DFT results

ωB97X-D3(BJ) run on ligand-exchange pathway from Nb(CH₃)₃Cl₂ + Zn(C₂H₅)₂ to Nb(C₂H₅)(CH₃)₂Cl₂ + Zn(C₂H₅)(CH₃) in the gas phase finished: distance between the newly bonded Nb and C atoms in the first product = 2.13 Å, Mayer's bond order for the new niobium-carbon bond in the first-listed product = 1.08, Hirshfeld partial charge on the Nb atom of the first product = 0.78 e, r_Zn–C (new bond in product 2) = 1.94 Å, Mayer bond order between the newly bonded Zn and C atoms in the second product = 1.01, Hirshfeld (stockholder) charge on the second product's Zn atom = 0.48 e
PW6B95-D3(BJ)//ωB97X-D3(BJ) run on the reactant complex of the gas-phase ligand exchange HfH2F2 + AlH3 → HfH3F + AlH2F, singlet (remark: not checked against measurements) finished: 298 K enthalpy referenced to the isolated reactants = -163.2 kJ mol⁻¹
ωB97X-D3(BJ) run on reactant complex of the gas-phase oxidative addition Cu(hfac) + NH3 → CuH(hfac)(NH2), singlet; hfac: hexafluoroacetylacetonate finished: r(N–H) of the scissile bond = 1.02 Å, Mayer bond order of the N–H bond broken in the reaction = 0.97, r_Cu–N (bond formed during the reaction) = 1.97 Å, Mayer bond order for the copper–nitrogen bond established in the course of the reaction = 0.51, r_Cu–H (bond formed during the reaction) = 2.45 Å, Mayer bond order for the copper–hydrogen bond established in the course of the reaction = 0.00
HSE06 ΔSCF on r²SCAN geometries run on a-Ga-Zn-O (cation ratio Ga:Zn = 1:2), Ga atom (neighbours O at 1.83, 1.83, 1.85 and 1.89 Å; nearest metal Zn at 3.02 Å), no defects, quench #5 (remark: not checked against measurements; a learned potential made the glass) finished: Ga 2p XPS binding energy shift vs. the mean over Ga atoms in the defect-free film = -0.34 eV
DFT-PBEsol run on clean Ge(001)-2×1, band of the umbrella of GeH3 bonded to Ge (one mode per cell) at the reacting site after the step GeH4(g) → GeH3* + H* (at the two atoms of one dimer (bare Ge and bare Ge)), 2.6 nm² cell (remark: not checked against measurements; the product may have lower forms) finished: absolute IR intensity A per cell (E-field perpendicular to the surface) = 100 km/mol
r²SCAN with HSE06 band edges run on B-Ta2O5 (C2/c), Br on O's site, on the 4e site with 2 Ta neighbours at a mean 1.91 Å (remark: such peaks were too low in GaN; this method missed its lab check on levels) finished: luminescence peak if a centre of charge +2 captures an electron radiatively = 3.07 eV
HSE06 on r²SCAN geometries run on O-site-doped In₂O₃ (Ia-3) with [S]/([S] + [O]) = 2.08% (9.5×10²⁰ cm⁻³), neutral dopants in a periodic supercell, undoped r2SCAN lattice parameters, without SOC (remark: not checked against measurements) finished: number of mobile carriers per dopant in the bands of the host = 0.00, theoretical band gap E_g of the undoped host = 2.587 eV
TASK on r²SCAN geometries run on In2O3 (Ia-3) with Mn on 3.12% of the In sites (9.5×10²⁰ cm⁻³), periodic array of neutral dopants, site beside 6 O, at the undoped r2SCAN lattice, site symmetry 2, no spin-orbit coupling (remark: not checked against measurements; another form is close in energy, and other methods may prefer it) finished: root-mean-square matrix element for electron scattering by dopants, multiplied by the cell volume, at wavevector transfer 0.62 Å⁻¹ and 1.21 eV from the band edge = 51 eV Å³
DD-PBE0 on HSE06 geometries run on beta-Ga₂O₃ (C2/m, No. 12), pair made of a substitutional C impurity at the O site and a substitutional Ca impurity at the Ga site (C_O–Ca_Ga), charge 0, spin 1/2, on the O site with 3 Ga at a mean 1.91 Å and the Ga site with 6 O at a mean 2.00 Å, about C1 symmetry, nucleus: Ga with 6 O at 1.90 to 2.08 Å, 4.45 Å from the atom with the most spin (remark: the isotropic part lacks core polarization) finished: isotropic hf interaction constant a of ⁶⁹Ga = 20.0 MHz, ⁶⁹Ga anisotropic hyperfine parameter b (A∥ = a + 2b) = 1.30 MHz
LAK on r²SCAN geometries run on a-In-Ga-O (cation ratio In:Ga = 3:1), O atom (bonded to 3 In and 1 Ga; 2.75 Å from the defect) at an O vacancy with one H 3.6 Å away (charge -1; as H on metal; the missing O was bonded to 3 In and 1 Ga; the metals nearest to the vacant site are Ga at 1.3 Å, In at 1.7 Å, In at 2.6 Å, In at 2.6 Å and In at 3.7 Å) (remark: such values missed their lab check; a learned potential made the glass; metals trap two of the electrons, and in HSE06 such forms are almost never as stable as charge +1) finished: ¹⁷O quadrupolar coupling constant C_Q = 3.18 MHz
HSE06 on r²SCAN geometries run on Ta₂C (P3̄m1, No. 164), diffusion of interstitial Ti (remark: not checked against measurements; a lower, disordered structure isn't counted; a hybrid on so coarse a k-mesh is unreliable in a metal) finished: in-plane migration barrier, (001) plane = 2.46 eV
r²SCAN+rVV10//rev-vdW-DF2 run on step in which adsorbed Al(CH₃)₂Cl₂ and adsorbed RuCl₃ react to give adsorbed Ru(CH₃)Cl₃ and adsorbed Al(CH₃)Cl₂ on Al/Ru-terminated RuAl(110) (remark: this method puts whole depositions too far uphill; a bond is so stretched that an adsorbate may be little more than its pieces; the slab's lower magnetic state isn't used) finished: reaction energy with each species adsorbed separately = -1.04 eV
DFT-HSE06 run on anatase TiO2 (I41/amd), Ni on Ti's site, charge -1, spin 1/2, about D2d symmetry, nucleus: O with 2 Ti at 1.86 to 1.93 Å and 1 Ni at 1.98 Å, 1.98 Å from the atom with the most spin, mean of 4 alike finished: ¹⁷O A-tensor eigenvalue of smallest magnitude = -36.5 MHz, ¹⁷O A-tensor eigenvalue of intermediate magnitude = -37.3 MHz, ¹⁷O principal hyperfine coupling constant (largest in magnitude) = -53.0 MHz, A_iso^core(¹⁷O) = 3.20 MHz
r²SCAN+rVV10 with HSE06 band edges run on ordered AlSb₀.₅As₀.₅ (P4̄m2, No. 115), substitutional Sn impurity at the As site (Sn_As), alloy with an ordered atomic arrangement (remark: this method missed its lab check) finished: lowest stable charge state = -1 e
harmonic transition-state theory on r²SCAN+rVV10//rev-vdW-DF2 run on the reaction RhO(CH2CHCHCH2)* → Rh(CH2CHCHCH2)* + O* on Rh(100) (remark: the same calculation in rev-vdW-DF2 missed its lab check on barriers) finished: log10 of the forward rate constant in s⁻¹ at 200 °C = 10.8, log10 of the forward rate constant in s⁻¹ at 300 °C = 11.2, log10 of the forward rate constant in s⁻¹ at 400 °C = 11.5, log10 of the reverse reaction rate per site in s⁻¹ at unit coverages and 300 °C = 10.5
PBEsol on HSE06 geometries run on monoclinic ZrO₂ (P2₁/c, No. 14), pair made of a substitutional La impurity at the Zr site and a substitutional Y impurity at the Zr site (La_Zr–Y_Zr), defect charge -1, electron spin 1/2, point symmetry ~C1 (remark: this charge is never the stable one) finished: total lanthanum spin population = 0.04 electrons, total oxygen spin population = 0.98 electrons, total yttrium spin population = -0.01 electrons, total zirconium spin population = -0.01 electrons
ωB97M-V/SMD//B3LYP-D4 run on aqueous cleavage of the Si-Si bond of Si(OH)3-SiH2CH3 (a cluster model of carbon-doped silicon) by F⁻, explicit solvation by 3 further H2O, 1 mol dm⁻³ etchant, by an associative mechanism (remark: this method missed its lab check) finished: Gibbs free energy of activation ΔG‡ at 25 °C for the greatest climb from the reactants or any previously reached minimum = 73.9 kJ mol⁻¹, log₁₀(k_TST/s⁻¹) per bond (25 °C, [etchant] = 1 M) = -0.1, log_10 of the per-bond second-order Eyring rate constant (M⁻¹ s⁻¹) at 25 °C in the dilute limit = -0.1
LAK on r²SCAN geometries run on amorphous In-Ga-Zn-O (In:Ga:Zn = 3:2:1), O atom (bonded to 3 In; 2.94 Å from the defect) at an O vacancy holding one H (charge +1; as H on metal; the missing O was bonded to 2 In, 1 Ga and 1 Zn; nearest metals Ga at 1.8 Å, Zn at 2.1 Å, In at 2.2 Å, In at 2.5 Å and In at 3.4 Å) (remark: such values missed their lab check; a learned potential made the glass) finished: ¹⁷O quadrupolar coupling constant C_Q = 4.10 MHz
RPBE on rescaled r²SCAN geometries run on Ni3Si (Pm-3m), interstitial P, under 1 bar each of PH3 and H2, if no compound forms (remark: not checked against measurements; the small cell strains the interstitial, raising its energy) finished: base-10 logarithm of the solid solubility of phosphorus at 100 °C in atoms per matrix atom = -33.3, base-10 logarithm of the solid solubility of phosphorus at 400 °C in atoms per matrix atom = -17.9, base-10 logarithm of the solid solubility of phosphorus at 800 °C in atoms per matrix atom = -10.7
RPBE run on Hf at the Σ13 (320)[001] symmetric tilt grain boundary in fcc Cu, one solute per 0.69 nm² of boundary area (remark: only its sign in r2SCAN was checked against measurements) finished: Rice-Wang ΔW_sep per solute, no solute migration to a better surface site after cleavage (< 0 embrittling) = 1.23 eV
DFT-PBEsol run on ZrO₂:Sn (6.25 cat%) in the monoclinic P21/c phase, epitaxially strained to the (001) plane of the polar phase at 0% biaxial strain, in its own lowest-energy orientation, single Zr₃₀Sn₂O₆₄ SQS (remark: not checked against measurements) finished: tr(ε^S)/3 (static, relative) = 20.5, static relative permittivity perpendicular to the film plane, strain held fixed, long axis along the normal and twofold axis lying in the plane = 16.9, average ion-clamped dielectric constant ε_∞ = 5.32, ε_min^S (static, smallest principal value) = 16.7, intermediate principal component of the static permittivity tensor (clamped) = 21.9, largest principal static ε_r at constant strain = 22.8
optB88-vdW//PBE0-D3(BJ) run on the gas-phase reaction CH3CH2NCH2 → C2H5 + CH2N finished: reaction enthalpy Δ_rH at T = 298 K = 293.6 kJ mol⁻¹
r²SCAN+rVV10//rev-vdW-DF2 run on SiH2Cl adsorbed on Si-terminated MnP-type RhSi(011) (axes b < a < c) precovered with 4.4 CH2CHCH2 per nm², simulation cell of 1.58 nm² in the surface plane (remark: the same calculation in rev-vdW-DF2 missed its lab check on clean surfaces; the layer rearranges into a higher form than its reference, and a lower one may exist; an adsorbed state may be short-lived) finished: ΔΔE_ads vs. clean surface (positive = weaker binding) = 0.80 eV
LAK on r²SCAN geometries run on amorphous In-Ga-Zn oxide (In:Ga:Zn = 10:1:1), Zn atom (bonded to 4 O at 1.94 to 2.09 Å), defect-free, quenched sample 7 (remark: such values missed their lab check; a learned potential made the glass) finished: zinc-67 quadrupolar coupling C_Q = -18.6 MHz